Task: estimate the PBE0@PBE result for GeSi2O6 (C222) (biaxially strained by +1.2% in the (100) plane).
Answer: computed minimum direct band gap 7.258 eV

Q: What does DFT-HSE06 give for Pb2ZrTiO6 (Pmm2) (+1% biaxial strain in the (001) plane, other dimensions held)?
A: The computed minimum direct band gap is 3.629 eV.

Q: What does r2SCAN+D3(BJ) give for Ga4Se3S (P3m1) (biaxially strained by +2% in the (0001) plane)?
A: The computed minimum direct band gap is 0.898 eV.

Q: What does HSE06@PBE give for MoWS4 (P-6m2)?
A: The computed minimum direct band gap is 2.079 eV.
Measurements on Mo0.5W0.5S2 (alloy, P63/mmc) find a smallest direct gap of 1.86 eV (300 K, A exciton transition energy, exciton binding not added).